{"formula": "bixbyite indium sesquioxide", "case": "N incorporated on the O sublattice paired with an In-site vacancy, charge 0, spin 1, on the In site with 6 O at a mean 2.19 Å, about C1 symmetry, nucleus: In with 5 O at 2.12 to 2.16 Å, 3.42 Å from the atom with the most spin", "xc": "DD-PBE0 on HSE06 geometries", "remark": "the isotropic part lacks core polarization", "indium-115 isotropic HFC constant [MHz]": 25.2, "b(¹¹⁵In) (A∥ = a + 2b) [MHz]": 3.24}